We ran rev-vdW-DF2 on hexagonal Pd-Co-In compound Pd₂Co₃In₃ [P6̄2m] (same cell size and shape as Pd₂Au₃In₃) and found that its magnetic moment per atom is 0.62 Bohr magnetons per atom.

We ran LDA on Na2LiFeH6 [P-3m1] and found that its magnetic moment per atom is 0.10 Bohr magnetons per atom.

When Co2Ni2Cu3 [Imm2] (-0.5% uniaxial strain along [001]) is calculated with GGA-PBEsol, the magnetic moment per atom is 0.60 Bohr magnetons per atom.

When Ruddlesden–Popper Sr3V2O7 [I4/mmm] is calculated with MS-B86bl, the magnetic moment per atom is 0.17 Bohr magnetons per atom.

We ran HSE06 on tetragonal Mn-W-Co compound MnW₃Co₈ [P4̄m2] and found that its magnetic moment per atom is 1.64 Bohr magnetons per atom.

We ran r²SCAN on orthorhombic V-Al-Fe compound V₂Al₅Fe [Cmmm] (P = 10 GPa) and found that its magnetic moment per atom is 0.63 Bohr magnetons per atom.

When monoclinic Fe-Pt-Ni compound Fe₄PtNi₅ [C2/m] is calculated with GGA-PBEsol, the magnetic moment per atom is 1.42 Bohr magnetons per atom.

When Mn2PtPdNi2 [P4/mmm] (at 2 GPa) is calculated with LDA (VWN), the magnetic moment per atom is 1.44 Bohr magnetons per atom.

When tetragonal manganese cobalt gold antimonide (Mn₂CoAuSb₂) [P4̄m2] is calculated with mBEEF, the magnetic moment per atom is 1.37 Bohr magnetons per atom.

We ran WC on Lu3Fe2Co6Ni [R-3m] and found that its magnetic moment per atom is 0.99 Bohr magnetons per atom.

We ran r²SCAN on tetragonal uranium cobalt silicide (UCo₅Si₃) [P4/mmm] (+0.75% (001) biaxial strain) (remark: doubtful: the cell isn't fully relaxed) and found that its magnetic moment per atom is 0.46 Bohr magnetons per atom.

In the lab, unstrained FeCo (CuZn type, Pm-3m) shows a saturation moment per atom of 2.35 μB (0 K, ordered state). We ran rMS-RPBEl on FeCo [R-3m] (on the lattice of FePt) and found that its magnetic moment per atom is 2.41 Bohr magnetons per atom.

We ran PBEsol+SOC on tetragonal Fe-Tl-Al compound FeTlAl [I4mm] and found that its magnetic moment per atom is 0.40 Bohr magnetons per atom.

We ran r²SCAN on trigonal cesium scandium manganese chloride (CsScMnCl₆) [P312] (same cell size and shape as CsScMnBr₆) and found that its magnetic moment per atom is 0.56 Bohr magnetons per atom.

We ran optPBE-vdW on tetragonal Fe-Ni-Cu compound FeNiCu₂ [P4mm] and found that its magnetic moment per atom is 0.75 Bohr magnetons per atom.

When tetragonal Mo-Mn-Pd compound MoMn₃Pd₁₂ [P4/mmm] (P = 1.5 GPa) is calculated with GGA-PBEsol, the magnetic moment per atom is 0.85 Bohr magnetons per atom.

We ran TM on cubic Mn-Pd-Au compound MnPd₂Au [Fm3̄m] and found that its magnetic moment per atom is 1.15 Bohr magnetons per atom.

When MnFe2PtNi2 [P4mm] (-1% biaxial strain in the (001) plane) is calculated with r²SCAN (remark: doubtful), the magnetic moment per atom is 0.00 Bohr magnetons per atom.

When monoclinic Mn-Pt compound Mn₃Pt₅ [P2/m] (+0.5% (001) biaxial strain) is calculated with r²SCAN, the magnetic moment per atom is 0.00 Bohr magnetons per atom.

When tetragonal lanthanum ruthenium vanadium silicide (LaRuVSi₂) [I4̄m2] is calculated with TPSS, the magnetic moment per atom is 0.13 Bohr magnetons per atom.

When cubic Ti-Ir-Co-Cu compound TiIrCoCu [F4̄3m] is calculated with r2SCAN+rVV10, the magnetic moment per atom is 0.22 Bohr magnetons per atom.

When Li3CrH6 [C2/m] is calculated with vdW-DF2, the magnetic moment per atom is 0.30 Bohr magnetons per atom.

When trigonal Ag-Co-Al compound Ag₂CoAl₃ [P3m1] is calculated with GGA-PBEsol, the magnetic moment per atom is 0.15 Bohr magnetons per atom.

We ran HSE03 on tetragonal Cr-Pt-Pd compound CrPtPd₆ [P4/mmm] and found that its magnetic moment per atom is 0.28 Bohr magnetons per atom.

We ran r²SCAN on WRuCoAl9 [R3] and found that its magnetic moment per atom is 0.12 Bohr magnetons per atom.

When Cs2KVI6 [Fm-3m] is calculated with MS2, the magnetic moment per atom is 0.20 Bohr magnetons per atom.

We ran GGA-PBEsol on monoclinic Co-Pt-Al compound CoPtAl₂ [P2₁] (+0.75% uniaxial strain parallel to [100]) and found that its magnetic moment per atom is 0.16 Bohr magnetons per atom.

We ran GGA-PBEsol on cubic Cr-Fe-Ga compound Cr₂FeGa [F4̄3m] (remark: doubtful) and found that its magnetic moment per atom is 0.24 Bohr magnetons per atom.

When trigonal strontium magnesium iron oxide (Sr₃MgFe₂O₉) [P3m1] is calculated with HSE06, the magnetic moment per atom is 0.00 Bohr magnetons per atom.

When Fe3Ni5 [R-3m] (-1.6% biaxial strain in the (0001) plane) is calculated with r²SCAN, the magnetic moment per atom is 1.48 Bohr magnetons per atom.

We ran WC on rhombohedral CdCr₂GeO₆ [R3] (same cell size and shape as CdCr₂SnO₆) and found that its magnetic moment per atom is 0.60 Bohr magnetons per atom.

When monoclinic manganese aluminum chloride (MnAlCl₆) [C2/m] is calculated with r2SCAN+rVV10, the magnetic moment per atom is 0.50 Bohr magnetons per atom.